{"formula": "GaAl2AsSb2", "sg": "P3m1, No. 156", "case": "(11-20) biaxial strain, ε = -2%", "xc": "PBE", "cell parameter a [angstrom]": 4.238, "unit-cell edge length c [angstrom]": 10.29, "mass per unit volume [g/cm^3]": 4.516, "mean nearest-neighbor separation [angstrom]": 2.554, "minimum first-shell distance around Ga [angstrom]": 2.616, "maximum distance from Ga to its first-shell neighbors [angstrom]": 2.641}
{"formula": "MnCu2Hf2F14", "sg": "P1, No. 1", "xc": "PBE+U", "cell parameter a [angstrom]": 5.458, "b lattice parameter [angstrom]": 5.532, "unit-cell edge length c [angstrom]": 9.171}